gallium substituting for hafnium near the interface of amorphous HfO2 on amorphous In3GaZn2O8, 1.2 Å into the amorphous HfO2 from interface 2, at a site bonded to 6 O
functional: HISS
remark: one site in one model; involves a charge at which the stack's own anions bond to each other; the same calculation in HSE06 missed its lab check
Fermi level above the amorphous In3GaZn2O8 VBM at which charge states +1 and -1 have equal formation energy: 2.25 eV